{"compound": "La₅Si₃O", "space_group": "P6₃/mcm, No. 193", "system": "O-site N (N_O), 1 out of 4", "method": "HSE", "density of states within about 0.4 eV of the Fermi energy [states/eV per atom]": 0.361}
{"compound": "HfAuN(100) surface", "space_group": "Pmmn, No. 59", "system": "d_slab = 9.2 Å", "method": "r2SCAN+SOC", "density of states within about 0.2 eV of the Fermi energy [states/eV per atom]": 0.210}